DFT results

## NaAgAl (Cmcm)
r²SCAN results
electron-phonon resistivity at 300 K: 10.7 μΩ·cm

## NiSrP (#194)
PBEsol results
electron-phonon resistivity at 300 K: 22.8 μΩ·cm

## SnIn (#47)
r²SCAN results
electron-phonon resistivity at 300 K: 15.9 μΩ·cm

## SrH (#164)
PBEsol results
electron-phonon resistivity at 300 K: 52.6 μΩ·cm

## BiAuSrLiAs (#129)
PBEsol results
electron-phonon resistivity at 300 K: 31.0 μΩ·cm

## BaIn2Al2 (I4/mmm)
PBEsol results
electron-phonon resistivity at 300 K: 17.4 μΩ·cm

## CuHfSiAs (#129)
r²SCAN results
electron-phonon resistivity at 300 K: 16.3 μΩ·cm

## Ga$_{2}$IrRh (#225)
PBEsol results
electron-phonon resistivity at 300 K: 14.0 μΩ·cm

## Zr$_{2}$B$_{2}$S (#194)
PBEsol results
electron-phonon resistivity at 300 K: 9.7 μΩ·cm

## antiperovskite AlLa$_{3}$N
PBEsol results
electron-phonon resistivity at 300 K: 32.2 μΩ·cm

## Sn$_{2}$AuLi$_{2}$ (#141)
PBEsol results
electron-phonon resistivity at 300 K: 17.3 μΩ·cm

## PtCu2Zn (P4/mmm)
r²SCAN results
electron-phonon resistivity at 300 K: 4.3 μΩ·cm

## Ni$_{2}$La$_{2}$Te (#187)
PBEsol results
electron-phonon resistivity at 300 K: 112.4 μΩ·cm

## ThSbTe (#129)
PBEsol results
electron-phonon resistivity at 300 K: 21.3 μΩ·cm

## Pd$_{2}$IrLi$_{3}$ (#187)
r²SCAN results
electron-phonon resistivity at 300 K: 5.8 μΩ·cm

## HfBH (R-3m)
PBEsol results
electron-phonon resistivity at 300 K: 5.8 μΩ·cm

## CuZrSiAs (#129)
r²SCAN results
electron-phonon resistivity at 300 K: 17.8 μΩ·cm

## LaPd2Be2C (I4/mmm)
r²SCAN results
electron-phonon resistivity at 300 K: 10.8 μΩ·cm

## InAc (#221)
PBEsol results
electron-phonon resistivity at 300 K: 44.5 μΩ·cm

## PdSrAs (#194)
PBEsol results
electron-phonon resistivity at 300 K: 35.5 μΩ·cm

## MgLiSi (#216)
PBEsol results
electron-phonon resistivity at 300 K: 17.2 μΩ·cm

## Ga$_{3}$CuY$_{2}$ (#156)
PBEsol results
electron-phonon resistivity at 300 K: 29.9 μΩ·cm

## Al$_{2}$OsTc (#129)
PBEsol results
electron-phonon resistivity at 300 K: 27.6 μΩ·cm

## L12 Zn$_{3}$Nb
PBEsol results
electron-phonon resistivity at 300 K: 10.8 μΩ·cm